Computed values

With r²SCAN on rescaled PBEsol geometries, we obtain for a free-standing 1.95 nm diameter [110] nanowire of Pt (Fm-3m) (55 atoms per repeat) (remark: this method missed its lab check on elements' work functions) an electron work function of 5.63 eV.